Calculated properties

[r2SCAN+rVV10] α-cristobalite SiO2(101) with 4.9 single silanols per nm², gain peak (mostly the C-H stretch of CH2 bonded to C and N) in the infrared difference spectrum (after less before, reacting groups only, field normal to the surface, 20 cm-1 line width) of the step O-H* + SiMe3(NEt2) → O-SiMe2(NEt2)* + CH4, 1.6 nm² cell (remark: not checked against measurements; the product may have lower forms): IR intensity gain per cell, expressed as a single line of equal peak height = 7.5 km/mol